DFT results

Crystal	Case	Theory	Remark	Result
N in-diffusion saddle point at the (0001)-oriented Ti surface	1.9 N atoms/nm², between its most stable site on the surface and that up to 2.15 Å deep	rev-vdW-DF2	magnetic, but relaxed without spin	frozen-host vibration frequency of the nitrogen atom for the softer of its two modes transverse to the path 424 cm-1; frozen-host vibration frequency of the nitrogen atom for the harder of its two modes transverse to the path 538 cm-1
subsurface N interstitial at the Al-terminated Al3Ti(110) surface	1.4 N atoms/nm², most stable site 2.15 to 5 Å deep	rev-vdW-DF2	-	lowest of the three vibrational frequencies of N (host atoms fixed) 209 cm-1; middle of three vibrational eigenfrequencies with only the N atom free to move 526 cm-1; vibrational wavenumber of N in the frozen host (highest of its three modes) 590 cm-1
additional N atom in a-Ru70Ta30	in one cell, at the highest saddle of the easiest endless path, with nearby atoms Ru 1.97, Ru 2.00, Ru 2.01, Ru 2.09, Ta 2.13, Ta 2.59 Å away	DFT-r2SCAN	a learned potential made the glass; no mode is imaginary here, as the unstable one also moves the host	lowest of the three N vibrational frequencies with host atoms fixed 211 cm-1; rigid-host ν_vib(N) for the middle of the three modes 494 cm-1; vibrational frequency ν_max of N (highest of 3 modes, fixed host) 636 cm-1